compound; space group; case; functional; remark; result
InP; -; C-for-In substitution, neutral, 1 unpaired electron, C relaxed off the site, 1e20 defects/cm³; r2SCAN + T-matrix and Boltzmann transport; "this method missed its lab check; leaves out scattering by the defect's spin or reorientation"; "average inverse relaxation time for phonon-defect scattering at 0.5 THz (force-constant change ΔK only) 0.050 ns⁻¹; average inverse relaxation time for phonon-defect scattering at 1 THz (force-constant change ΔK only) 1.6 ns⁻¹; average inverse relaxation time for phonon-defect scattering at 1.5 THz (force-constant change ΔK only) 25 ns⁻¹; average inverse relaxation time for phonon-defect scattering at 2 THz (force-constant change ΔK only) 63 ns⁻¹; average inverse relaxation time for phonon-defect scattering at 3 THz (force-constant change ΔK only) 100 ns⁻¹"
C; Fd-3m; interstitial H, neutral, 1 unpaired electron, 1e20 defects/cm³; PBEsol (partly with r2SCAN force constants) + T-matrix and Boltzmann transport; "the same calculation in r2SCAN missed its lab check; leaves out scattering by the defect's spin or reorientation; from a small supercell, whose images affect the defect strongly"; "average inverse relaxation time for phonon-defect scattering at 4 THz (force-constant change ΔK only) 0.068 ns⁻¹; average inverse relaxation time for phonon-defect scattering at 6 THz (force-constant change ΔK only) 0.38 ns⁻¹; average inverse relaxation time for phonon-defect scattering at 8 THz (force-constant change ΔK only) 1.4 ns⁻¹; average inverse relaxation time for phonon-defect scattering at 12 THz (force-constant change ΔK only) 12 ns⁻¹; average inverse relaxation time for phonon-defect scattering at 16 THz (force-constant change ΔK only) 70 ns⁻¹; average inverse relaxation time for phonon-defect scattering at 24 THz (force-constant change ΔK only) 46 ns⁻¹"
3C-SiC; -; H-for-C substitution, charge +1, H relaxed off the site, like an interstitial beside a vacancy, no free-carrier scattering, 1e20 defects/cm³; HSE06 (partly with r2SCAN force constants) + T-matrix and Boltzmann transport; "the same calculation in r2SCAN missed its lab check on dopants that give free carriers; the defect's scattering is probably a little low; from a small supercell, whose images affect the defect strongly"; "average inverse relaxation time for phonon-defect scattering at 2 THz (force-constant change ΔK only) 1.9 ns⁻¹; average inverse relaxation time for phonon-defect scattering at 3 THz (force-constant change ΔK only) 25 ns⁻¹; average inverse relaxation time for phonon-defect scattering at 4 THz (force-constant change ΔK only) 290 ns⁻¹; average inverse relaxation time for phonon-defect scattering at 6 THz (force-constant change ΔK only) 220 ns⁻¹; average inverse relaxation time for phonon-defect scattering at 8 THz (force-constant change ΔK only) 160 ns⁻¹; average inverse relaxation time for phonon-defect scattering at 12 THz (force-constant change ΔK only) 110 ns⁻¹"
InAs; -; Ta-for-In substitution, charge +2, no free-carrier scattering, 1e20 defects/cm³; HSE06 (partly with r2SCAN force constants) + T-matrix and Boltzmann transport; "the same calculation in r2SCAN missed its lab check on dopants that give free carriers; the defect's scattering is probably a little low; the change in the bonds probably reaches beyond the atoms calculated; from a small supercell, whose images affect the defect strongly"; "average inverse relaxation time for phonon-defect scattering at 0.5 THz (force-constant change ΔK only) 0.13 ns⁻¹; average inverse relaxation time for phonon-defect scattering at 1 THz (force-constant change ΔK only) 5.3 ns⁻¹; average inverse relaxation time for phonon-defect scattering at 1.5 THz (force-constant change ΔK only) 44 ns⁻¹; average inverse relaxation time for phonon-defect scattering at 2 THz (force-constant change ΔK only) 73 ns⁻¹"
zinc-blende BN; -; Ru-for-B substitution, charge +1, no free-carrier scattering, 1e20 defects/cm³; r2SCAN + T-matrix and Boltzmann transport; "this method missed its lab check on dopants that give free carriers; the defect's scattering is probably a little low"; "average inverse relaxation time for phonon-defect scattering at 3 THz (force-constant change ΔK only) 0.15 ns⁻¹; average inverse relaxation time for phonon-defect scattering at 4 THz (force-constant change ΔK only) 0.54 ns⁻¹; average inverse relaxation time for phonon-defect scattering at 6 THz (force-constant change ΔK only) 3.7 ns⁻¹; average inverse relaxation time for phonon-defect scattering at 8 THz (force-constant change ΔK only) 21 ns⁻¹; average inverse relaxation time for phonon-defect scattering at 12 THz (force-constant change ΔK only) 240 ns⁻¹; average inverse relaxation time for phonon-defect scattering at 16 THz (force-constant change ΔK only) 110 ns⁻¹"
GaN; -; Ni-for-Ga substitution, neutral, 3 unpaired electrons, 1e20 defects/cm³; r2SCAN + T-matrix and Boltzmann transport; "this method missed its lab check; leaves out scattering by the defect's spin or reorientation"; "average inverse relaxation time for phonon-defect scattering at 1 THz (force-constant change ΔK only) 0.0046 ns⁻¹; average inverse relaxation time for phonon-defect scattering at 1.5 THz (force-constant change ΔK only) 0.025 ns⁻¹; average inverse relaxation time for phonon-defect scattering at 2 THz (force-constant change ΔK only) 0.085 ns⁻¹; average inverse relaxation time for phonon-defect scattering at 3 THz (force-constant change ΔK only) 0.51 ns⁻¹; average inverse relaxation time for phonon-defect scattering at 4 THz (force-constant change ΔK only) 2.8 ns⁻¹; average inverse relaxation time for phonon-defect scattering at 6 THz (force-constant change ΔK only) 12 ns⁻¹"
ZnInGaO4; R3m; Sn on In's site, ordered model, charge +1, no free-carrier scattering, 1e20 defects/cm³; HSE06 (partly with r2SCAN force constants) + T-matrix and Boltzmann transport; "the same calculation in r2SCAN missed its lab check on dopants that give free carriers; the defect's scattering is probably a little low; the real, disordered material conducts heat much less well"; "average inverse relaxation time for phonon-defect scattering at 0.5 THz (force-constant change ΔK only) 0.0025 ns⁻¹; average inverse relaxation time for phonon-defect scattering at 1 THz (force-constant change ΔK only) 0.035 ns⁻¹; average inverse relaxation time for phonon-defect scattering at 1.5 THz (force-constant change ΔK only) 0.15 ns⁻¹; average inverse relaxation time for phonon-defect scattering at 2 THz (force-constant change ΔK only) 0.44 ns⁻¹; average inverse relaxation time for phonon-defect scattering at 3 THz (force-constant change ΔK only) 34 ns⁻¹; average inverse relaxation time for phonon-defect scattering at 4 THz (force-constant change ΔK only) 13 ns⁻¹"
diamond-cubic Ge; Fd-3m; Mg on Ge's site, charge -2, no free-carrier scattering, 1e20 defects/cm³; r2SCAN + T-matrix and Boltzmann transport; this method missed its lab check on dopants that give free carriers; "average inverse relaxation time for phonon-defect scattering at 0.5 THz (force-constant change ΔK only) 0.086 ns⁻¹; average inverse relaxation time for phonon-defect scattering at 1 THz (force-constant change ΔK only) 1.8 ns⁻¹; average inverse relaxation time for phonon-defect scattering at 1.5 THz (force-constant change ΔK only) 23 ns⁻¹; average inverse relaxation time for phonon-defect scattering at 2 THz (force-constant change ΔK only) 160 ns⁻¹; average inverse relaxation time for phonon-defect scattering at 3 THz (force-constant change ΔK only) 64 ns⁻¹; average inverse relaxation time for phonon-defect scattering at 4 THz (force-constant change ΔK only) 9.5 ns⁻¹"
AlAs; -; Fe-for-Al substitution, charge -1, 4 unpaired electrons, no free-carrier scattering, 1e20 defects/cm³; r2SCAN + T-matrix and Boltzmann transport; "this method missed its lab check on dopants that give free carriers; the defect's scattering is probably a little low; leaves out scattering by the defect's spin or reorientation"; "average inverse relaxation time for phonon-defect scattering at 0.5 THz (force-constant change ΔK only) 0.010 ns⁻¹; average inverse relaxation time for phonon-defect scattering at 1 THz (force-constant change ΔK only) 0.18 ns⁻¹; average inverse relaxation time for phonon-defect scattering at 1.5 THz (force-constant change ΔK only) 1.2 ns⁻¹; average inverse relaxation time for phonon-defect scattering at 2 THz (force-constant change ΔK only) 6.4 ns⁻¹; average inverse relaxation time for phonon-defect scattering at 3 THz (force-constant change ΔK only) 51 ns⁻¹; average inverse relaxation time for phonon-defect scattering at 4 THz (force-constant change ΔK only) 35 ns⁻¹"
AlN; -; Fe interstitial, charge +1, 3 unpaired electrons, no free-carrier scattering, 1e20 defects/cm³; PBEsol (partly with r2SCAN force constants) + T-matrix and Boltzmann transport; "the same calculation in r2SCAN missed its lab check on dopants that give free carriers; the defect's scattering is probably a little low; leaves out scattering by the defect's spin or reorientation"; "average inverse relaxation time for phonon-defect scattering at 2 THz (force-constant change ΔK only) 0.42 ns⁻¹; average inverse relaxation time for phonon-defect scattering at 3 THz (force-constant change ΔK only) 2.5 ns⁻¹; average inverse relaxation time for phonon-defect scattering at 4 THz (force-constant change ΔK only) 10 ns⁻¹; average inverse relaxation time for phonon-defect scattering at 6 THz (force-constant change ΔK only) 110 ns⁻¹; average inverse relaxation time for phonon-defect scattering at 8 THz (force-constant change ΔK only) 120 ns⁻¹; average inverse relaxation time for phonon-defect scattering at 12 THz (force-constant change ΔK only) 150 ns⁻¹"
corundum-type Ga2O3; -; Sb-for-Ga substitution, charge +2, no free-carrier scattering, 1e20 defects/cm³; PBEsol (partly with r2SCAN force constants) + T-matrix and Boltzmann transport; "the same calculation in r2SCAN missed its lab check on dopants that give free carriers; the defect's scattering is probably a little low"; "average inverse relaxation time for phonon-defect scattering at 1.5 THz (force-constant change ΔK only) 0.50 ns⁻¹; average inverse relaxation time for phonon-defect scattering at 2 THz (force-constant change ΔK only) 1.9 ns⁻¹; average inverse relaxation time for phonon-defect scattering at 3 THz (force-constant change ΔK only) 15 ns⁻¹; average inverse relaxation time for phonon-defect scattering at 4 THz (force-constant change ΔK only) 46 ns⁻¹; average inverse relaxation time for phonon-defect scattering at 6 THz (force-constant change ΔK only) 42 ns⁻¹; average inverse relaxation time for phonon-defect scattering at 8 THz (force-constant change ΔK only) 100 ns⁻¹"
zinc-blende BP; -; Cr interstitial, neutral, 1e20 defects/cm³; PBEsol (partly with r2SCAN force constants) + T-matrix and Boltzmann transport; "the same calculation in r2SCAN missed its lab check; from a small supercell, whose images affect the defect strongly"; "average inverse relaxation time for phonon-defect scattering at 1.5 THz (force-constant change ΔK only) 0.029 ns⁻¹; average inverse relaxation time for phonon-defect scattering at 2 THz (force-constant change ΔK only) 0.095 ns⁻¹; average inverse relaxation time for phonon-defect scattering at 3 THz (force-constant change ΔK only) 0.56 ns⁻¹; average inverse relaxation time for phonon-defect scattering at 4 THz (force-constant change ΔK only) 2.4 ns⁻¹; average inverse relaxation time for phonon-defect scattering at 6 THz (force-constant change ΔK only) 84 ns⁻¹; average inverse relaxation time for phonon-defect scattering at 8 THz (force-constant change ΔK only) 160 ns⁻¹"
α-Al2O3; R-3c; interstitial F, charge -1, no free-carrier scattering, 1e20 defects/cm³; PBEsol (partly with r2SCAN force constants) + T-matrix and Boltzmann transport; "the same calculation in r2SCAN missed its lab check on dopants that give free carriers; the defect's scattering is probably a little low"; "average inverse relaxation time for phonon-defect scattering at 2 THz (force-constant change ΔK only) 0.53 ns⁻¹; average inverse relaxation time for phonon-defect scattering at 3 THz (force-constant change ΔK only) 2.7 ns⁻¹; average inverse relaxation time for phonon-defect scattering at 4 THz (force-constant change ΔK only) 8.5 ns⁻¹; average inverse relaxation time for phonon-defect scattering at 6 THz (force-constant change ΔK only) 82 ns⁻¹; average inverse relaxation time for phonon-defect scattering at 8 THz (force-constant change ΔK only) 120 ns⁻¹; average inverse relaxation time for phonon-defect scattering at 12 THz (force-constant change ΔK only) 160 ns⁻¹"
zinc-blende GaAs; F-43m; interstitial Na, charge +1, no free-carrier scattering, 1e20 defects/cm³; PBEsol (partly with r2SCAN force constants) + T-matrix and Boltzmann transport; "the same calculation in r2SCAN missed its lab check on dopants that give free carriers; the defect's scattering is probably a little low"; "average inverse relaxation time for phonon-defect scattering at 0.5 THz (force-constant change ΔK only) 0.012 ns⁻¹; average inverse relaxation time for phonon-defect scattering at 1 THz (force-constant change ΔK only) 0.28 ns⁻¹; average inverse relaxation time for phonon-defect scattering at 1.5 THz (force-constant change ΔK only) 3.0 ns⁻¹; average inverse relaxation time for phonon-defect scattering at 2 THz (force-constant change ΔK only) 28 ns⁻¹; average inverse relaxation time for phonon-defect scattering at 3 THz (force-constant change ΔK only) 67 ns⁻¹; average inverse relaxation time for phonon-defect scattering at 4 THz (force-constant change ΔK only) 25 ns⁻¹"
bixbyite In2O3; -; La-for-In substitution, C2-symmetric In site, neutral, 1e20 defects/cm³; PBEsol (partly with r2SCAN force constants) + T-matrix and Boltzmann transport; the same calculation in r2SCAN missed its lab check; "average inverse relaxation time for phonon-defect scattering at 0.5 THz (force-constant change ΔK only) 0.021 ns⁻¹; average inverse relaxation time for phonon-defect scattering at 1 THz (force-constant change ΔK only) 0.35 ns⁻¹; average inverse relaxation time for phonon-defect scattering at 1.5 THz (force-constant change ΔK only) 2.5 ns⁻¹; average inverse relaxation time for phonon-defect scattering at 2 THz (force-constant change ΔK only) 20 ns⁻¹; average inverse relaxation time for phonon-defect scattering at 3 THz (force-constant change ΔK only) 37 ns⁻¹; average inverse relaxation time for phonon-defect scattering at 4 THz (force-constant change ΔK only) 24 ns⁻¹"
MgO; -; C-for-O substitution, neutral, 2 unpaired electrons, 1e20 defects/cm³; PBEsol (partly with r2SCAN force constants) + T-matrix and Boltzmann transport; "the same calculation in r2SCAN missed its lab check; leaves out scattering by the defect's spin or reorientation; the change in the bonds probably reaches beyond the atoms calculated"; "average inverse relaxation time for phonon-defect scattering at 2 THz (force-constant change ΔK only) 0.55 ns⁻¹; average inverse relaxation time for phonon-defect scattering at 3 THz (force-constant change ΔK only) 3.0 ns⁻¹; average inverse relaxation time for phonon-defect scattering at 4 THz (force-constant change ΔK only) 11 ns⁻¹; average inverse relaxation time for phonon-defect scattering at 6 THz (force-constant change ΔK only) 57 ns⁻¹; average inverse relaxation time for phonon-defect scattering at 8 THz (force-constant change ΔK only) 95 ns⁻¹; average inverse relaxation time for phonon-defect scattering at 12 THz (force-constant change ΔK only) 120 ns⁻¹"
zinc-blende AlP; -; Mg-for-Al substitution, charge -1, no free-carrier scattering, 1e20 defects/cm³; HSE06 (partly with r2SCAN force constants) + T-matrix and Boltzmann transport; "the same calculation in r2SCAN missed its lab check on dopants that give free carriers; the defect's scattering is probably a little low"; "average inverse relaxation time for phonon-defect scattering at 1 THz (force-constant change ΔK only) 0.049 ns⁻¹; average inverse relaxation time for phonon-defect scattering at 1.5 THz (force-constant change ΔK only) 0.27 ns⁻¹; average inverse relaxation time for phonon-defect scattering at 2 THz (force-constant change ΔK only) 1.1 ns⁻¹; average inverse relaxation time for phonon-defect scattering at 3 THz (force-constant change ΔK only) 26 ns⁻¹; average inverse relaxation time for phonon-defect scattering at 4 THz (force-constant change ΔK only) 81 ns⁻¹; average inverse relaxation time for phonon-defect scattering at 6 THz (force-constant change ΔK only) 44 ns⁻¹"
α-BeO; -; Cr-for-Be substitution, charge -1, 5 unpaired electrons, no free-carrier scattering, 1e20 defects/cm³; r2SCAN + T-matrix and Boltzmann transport; "this method missed its lab check on dopants that give free carriers; the defect's scattering is probably a little low; leaves out scattering by the defect's spin or reorientation"; "average inverse relaxation time for phonon-defect scattering at 3 THz (force-constant change ΔK only) 1.1 ns⁻¹; average inverse relaxation time for phonon-defect scattering at 4 THz (force-constant change ΔK only) 4.5 ns⁻¹; average inverse relaxation time for phonon-defect scattering at 6 THz (force-constant change ΔK only) 110 ns⁻¹; average inverse relaxation time for phonon-defect scattering at 8 THz (force-constant change ΔK only) 160 ns⁻¹; average inverse relaxation time for phonon-defect scattering at 12 THz (force-constant change ΔK only) 120 ns⁻¹; average inverse relaxation time for phonon-defect scattering at 16 THz (force-constant change ΔK only) 140 ns⁻¹"